Computed values

ErAu2In (space group Fm-3m) was studied in r2SCAN, where its ε_2 at 3 eV excluding the intraband (Drude) term equals 5.4 and its ε_2 at 5 eV excluding the intraband (Drude) term equals 6.8.
La2RuPt3Ge4 (space group P-4m2) was studied in r2SCAN, where its ε_2 at 3 eV excluding the intraband (Drude) term equals 10 and its ε_2 at 5 eV excluding the intraband (Drude) term equals 8.5.
Within r2SCAN, trigonal Pr3Al4Si6 (space group P-3m1) is found to have an ε_2 at 3 eV excluding the intraband (Drude) term of 17 and an ε_2 at 5 eV excluding the intraband (Drude) term of 11.
Within r2SCAN, monoclinic Ba3Ir2Sn4 (space group C2/m) is found to have an ε_2 at 0.5 eV excluding the intraband (Drude) term of 27, an ε_2 at 0.75 eV excluding the intraband (Drude) term of 22, an ε_2 at 1 eV excluding the intraband (Drude) term of 19, an ε_2 at 1.25 eV excluding the intraband (Drude) term of 17, an ε_2 at 1.5 eV excluding the intraband (Drude) term of 17 and an ε_2 at 2 eV excluding the intraband (Drude) term of 13.
Within r2SCAN, cubic La6Mg23P (space group Fm-3m) is found to have an ε_2 at 0.5 eV excluding the intraband (Drude) term of 67, an ε_2 at 0.75 eV excluding the intraband (Drude) term of 74, an ε_2 at 1 eV excluding the intraband (Drude) term of 52, an ε_2 at 1.25 eV excluding the intraband (Drude) term of 39, an ε_2 at 1.5 eV excluding the intraband (Drude) term of 34 and an ε_2 at 2 eV excluding the intraband (Drude) term of 18.
orthorhombic ZrSn2 (space group Fddd) was studied in r2SCAN, where its ε_2 at 3 eV excluding the intraband (Drude) term equals 20 and its ε_2 at 5 eV excluding the intraband (Drude) term equals 14.
Within r2SCAN, Au2In3Ga9 (space group Immm) is found to have an ε_2 at 3 eV excluding the intraband (Drude) term of 11 and an ε_2 at 5 eV excluding the intraband (Drude) term of 2.6.
monoclinic KBaBiPoO6 (space group P21/m) was studied in r2SCAN, where its ε_2 at 3 eV excluding the intraband (Drude) term equals 1.7 and its ε_2 at 5 eV excluding the intraband (Drude) term equals 2.4.
Within r2SCAN, tetragonal Ru2HfGa (space group P4/mmm) is found to have an ε_2 at 0.5 eV excluding the intraband (Drude) term of 28, an ε_2 at 0.75 eV excluding the intraband (Drude) term of 15, an ε_2 at 1 eV excluding the intraband (Drude) term of 4.8, an ε_2 at 1.25 eV excluding the intraband (Drude) term of 5.9, an ε_2 at 1.5 eV excluding the intraband (Drude) term of 9.4 and an ε_2 at 2 eV excluding the intraband (Drude) term of 16.
Within r2SCAN, ZrTiMn2 (space group P4/mmm) is found to have an ε_2 at 3 eV excluding the intraband (Drude) term of 14 and an ε_2 at 5 eV excluding the intraband (Drude) term of 9.0.
hexagonal MgAl2 (space group P63/mmc) was studied in r2SCAN, where its ε_2 at 3 eV excluding the intraband (Drude) term equals 8.0 and its ε_2 at 5 eV excluding the intraband (Drude) term equals 1.7.
tetragonal Sc2Ni3IrSi4 (space group P-4m2) was studied in r2SCAN, where its ε_2 at 3 eV excluding the intraband (Drude) term equals 14 and its ε_2 at 5 eV excluding the intraband (Drude) term equals 8.3.
orthorhombic Pd8Ge2As (space group Immm) was studied in r2SCAN, where its ε_2 at 0.5 eV excluding the intraband (Drude) term equals 73, its ε_2 at 0.75 eV excluding the intraband (Drude) term equals 53, its ε_2 at 1 eV excluding the intraband (Drude) term equals 53, its ε_2 at 1.25 eV excluding the intraband (Drude) term equals 37, its ε_2 at 1.5 eV excluding the intraband (Drude) term equals 30 and its ε_2 at 2 eV excluding the intraband (Drude) term equals 19.
Within r2SCAN, tetragonal MgAg6Zn (space group P4/mmm) is found to have an ε_2 at 0.5 eV excluding the intraband (Drude) term of 52, an ε_2 at 0.75 eV excluding the intraband (Drude) term of 13, an ε_2 at 1 eV excluding the intraband (Drude) term of 6.0, an ε_2 at 1.25 eV excluding the intraband (Drude) term of 3.3, an ε_2 at 1.5 eV excluding the intraband (Drude) term of 2.1 and an ε_2 at 2 eV excluding the intraband (Drude) term of 1.4.
tetragonal ScMnCu4Ga2 (space group P4/mmm) was studied in r2SCAN, where its ε_2 at 0.5 eV excluding the intraband (Drude) term equals 26, its ε_2 at 0.75 eV excluding the intraband (Drude) term equals 24, its ε_2 at 1 eV excluding the intraband (Drude) term equals 24, its ε_2 at 1.25 eV excluding the intraband (Drude) term equals 26, its ε_2 at 1.5 eV excluding the intraband (Drude) term equals 29 and its ε_2 at 2 eV excluding the intraband (Drude) term equals 15.
Within r2SCAN, cubic YScAg2 (space group Fm-3m) is found to have an ε_2 at 3 eV excluding the intraband (Drude) term of 5.6 and an ε_2 at 5 eV excluding the intraband (Drude) term of 5.7.
rhombohedral SrCa2Pt9 (space group R-3m) was studied in r2SCAN, where its ε_2 at 3 eV excluding the intraband (Drude) term equals 10 and its ε_2 at 5 eV excluding the intraband (Drude) term equals 5.3.
Within r2SCAN, tetragonal Ti4Nb4Mo (space group I4/mmm) is found to have an ε_2 at 3 eV excluding the intraband (Drude) term of 16 and an ε_2 at 5 eV excluding the intraband (Drude) term of 13.
orthorhombic CaAgZn10 (space group Pmmm) was studied in r2SCAN, where its ε_2 at 3 eV excluding the intraband (Drude) term equals 12 and its ε_2 at 5 eV excluding the intraband (Drude) term equals 3.9.
tetragonal BaIn6Sn2 (space group P4/mmm) was studied in r2SCAN, where its ε_2 at 0.5 eV excluding the intraband (Drude) term equals 113, its ε_2 at 0.75 eV excluding the intraband (Drude) term equals 90, its ε_2 at 1 eV excluding the intraband (Drude) term equals 81, its ε_2 at 1.25 eV excluding the intraband (Drude) term equals 53, its ε_2 at 1.5 eV excluding the intraband (Drude) term equals 40 and its ε_2 at 2 eV excluding the intraband (Drude) term equals 25.
monoclinic RhAu2In2Bi2 (space group C2/m) was studied in r2SCAN, where its ε_2 at 0.5 eV excluding the intraband (Drude) term equals 72, its ε_2 at 0.75 eV excluding the intraband (Drude) term equals 62, its ε_2 at 1 eV excluding the intraband (Drude) term equals 45, its ε_2 at 1.25 eV excluding the intraband (Drude) term equals 39, its ε_2 at 1.5 eV excluding the intraband (Drude) term equals 33 and its ε_2 at 2 eV excluding the intraband (Drude) term equals 25.
Within r2SCAN, orthorhombic Eu2In (space group Pnma) is found to have an ε_2 at 3 eV excluding the intraband (Drude) term of 8.2 and an ε_2 at 5 eV excluding the intraband (Drude) term of 5.2.
orthorhombic Ca2Cu2In (space group Cmmm) was studied in r2SCAN, where its ε_2 at 0.5 eV excluding the intraband (Drude) term equals 54, its ε_2 at 0.75 eV excluding the intraband (Drude) term equals 26, its ε_2 at 1 eV excluding the intraband (Drude) term equals 20, its ε_2 at 1.25 eV excluding the intraband (Drude) term equals 13, its ε_2 at 1.5 eV excluding the intraband (Drude) term equals 15 and its ε_2 at 2 eV excluding the intraband (Drude) term equals 8.1.
Within r2SCAN, LaPdPt (space group Imma) is found to have an ε_2 at 0.5 eV excluding the intraband (Drude) term of 48, an ε_2 at 0.75 eV excluding the intraband (Drude) term of 52, an ε_2 at 1 eV excluding the intraband (Drude) term of 51, an ε_2 at 1.25 eV excluding the intraband (Drude) term of 34, an ε_2 at 1.5 eV excluding the intraband (Drude) term of 26 and an ε_2 at 2 eV excluding the intraband (Drude) term of 22.